First-principles data

crystal, space group, method, hole mass (harmonic mean over directions) [m_e]
C3H7PO2, P-1, DFT (LDA), 2.663